Computed values

[RPA, on RPBE's structures] rhombohedral Mg3Rh3Sn(10-11) slab (R-3m): adsorption energy of CO in the RPA = -2.05 eV
[r2SCANh] TlY17Ir6O36 (P1), no spin: formation energy = -3.0 eV/atom
[r2SCAN+rVV10] moncheite (platinum ditelluride), spin polarisation off: formation energy = -0.4 eV/atom [lab value: PtTe2 (P-3m1): formation enthalpy = -14 kcal/mol (298 K)]
[r2SCAN] Rb3AgPb4 (Pmmn): magnetic moment = 0.0 μB/atom
[r2SCAN+rVV10] orthorhombic Er5In2Sb2 (Cmce) (remark: 4f moments left out; the magnetic order is undecided): magnetic moment = 0.1 μB/atom
[r2SCAN+rVV10] cubic Ti6AuZn (Pm-3): bulk modulus = 133 GPa
[r2SCAN] chalcopyrite GaAlAs2(110) slab (remark: on (110), next to Al and As): barrier to splitting adsorbed H2 in r2SCAN = 0.82 eV, barrier to splitting gaseous H2 in r2SCAN = 0.761 eV, energy of H2's fragments side by side in r2SCAN = -0.22 eV, transition-state energy for splitting H2 in r2SCAN = 0.76 eV
[r2SCAN+rVV10] tetragonal Hg2SnSiP4 (I-4): magnetic moment = 0.0 μB/atom
[HSEsol] Be8Cd7PbGe16P32 (I-4): volume = 20 Å³/atom
[r2SCAN] orthorhombic inverse perovskite Sr3SiO(100) slab (remark: on (100), C next to Sr, H to O): energy of CH4's fragments side by side in r2SCAN = 0.53 eV
[r2SCAN] Ca2SiS4 (Pnma): formation energy = -1.8 eV/atom
[r2SCAN] platinum: density = 21.18 g/cm³, energy above competing phases = 2 meV/atom, cohesive energy = 5.68 eV/atom [lab value: density = 21450 kg/m³ (cubic, 293 K), cohesive energy = 5.6 eV per atom (sublimation energy)]